Simulation summary

trigonal Ba₃NpP₂N₆ [P3̄m1] by DFT-r2SCAN => net magnetic moment 0.00 μB per atom
rhombohedral Y₄Se₂S [R3̄m] by r²SCAN+rVV10 => net magnetic moment 0.17 μB per atom
tetragonal SrMn₂Si₂ [I4/mmm] by DFT-r2SCAN => net magnetic moment 0.00 μB per atom
monoclinic Ba₅Cu₂ [C2/c] by DFT-r2SCAN => net magnetic moment 0.11 μB per atom
Mg2MoNi9 [R3m] by DFT-r2SCAN => net magnetic moment 0.13 μB per atom
rhombohedral Li₆AmO₆ [R3̄m] by DFT-r2SCAN => net magnetic moment 0.00 μB per atom
monoclinic Ca₂ScWO₆ [P2₁/c] by r²SCAN+U => net magnetic moment 0.10 μB per atom
monoclinic Ca₂MnAsO₆ [P2₁/m] by r²SCAN+U => net magnetic moment 0.00 μB per atom
rhombohedral Tl₆TaCl₁₂ [R3̄] by r²SCAN+rVV10 => net magnetic moment 0.04 μB per atom
triclinic NaCeP₂S₆ [P1̄] by DFT-r2SCAN => net magnetic moment 0.10 μB per atom
KAgIrF6 [P312] by DFT-r2SCAN => net magnetic moment 0.00 μB per atom
orthorhombic Co₂Ni₃ [Fdd2] by DFT-r2SCAN => net magnetic moment 1.19 μB per atom
monoclinic Sc₈NiAu₂ [C2/m] by DFT-r2SCAN => net magnetic moment 0.18 μB per atom
triclinic RbMnTiS₃ [P1̄] by DFT-r2SCAN => net magnetic moment 0.00 μB per atom
monoclinic Zr₂Co [C2/m] by DFT-r2SCAN => net magnetic moment 0.00 μB per atom
monoclinic FrKMnCl₄ [P2₁/m] by r²SCAN+U+rVV10 => net magnetic moment 0.00 μB per atom
AgCu5Br12 [P-1] by r²SCAN+U+rVV10 => net magnetic moment 0.00 μB per atom
cubic MgNiIrAl [F4̄3m] by DFT-r2SCAN => net magnetic moment 0.00 μB per atom
trigonal Zr₂MnZn₆ [P3̄m1] by DFT-r2SCAN => net magnetic moment 0.00 μB per atom
tetragonal Rh₃IrPt₁₂ [P4/mmm] by DFT-r2SCAN => net magnetic moment 0.00 μB per atom
cubic Pa(BH₄)₃ [Fm3̄c] by DFT-r2SCAN => net magnetic moment 0.12 μB per atom
tetragonal MgNb₂Co₂ [P4/mbm] by DFT-r2SCAN => net magnetic moment 0.00 μB per atom
SrMn6O12 [C2/m] by r²SCAN+U => net magnetic moment 0.00 μB per atom
cubic FeNiRhCu [F4̄3m] by DFT-r2SCAN => net magnetic moment 1.11 μB per atom
rhombohedral Ti₂PdC [R3m] by DFT-r2SCAN => net magnetic moment 0.10 μB per atom
orthorhombic TlFeF₃ [Cmmm] by r²SCAN+U => net magnetic moment 0.00 μB per atom
triclinic C₈H₂₀Cu₃N₂O₁₄P₄ [P1̄] by r²SCAN+rVV10 => net magnetic moment 0.02 μB per atom
monoclinic CoPd₄Pt₃ [C2/m] by DFT-r2SCAN => net magnetic moment 0.57 μB per atom
monoclinic Li₄CuCo₅O₁₂ [C2] by r²SCAN+U => net magnetic moment 0.00 μB per atom
tetragonal NiIr₄CuGa₂ [P4/mmm] by DFT-r2SCAN => net magnetic moment 0.27 μB per atom
trigonal Mg₃HfCo₈ [P3m1] by DFT-r2SCAN => net magnetic moment 0.99 μB per atom
tetragonal Ti₂Cu₃ [P4/nmm] by DFT-r2SCAN => net magnetic moment 0.00 μB per atom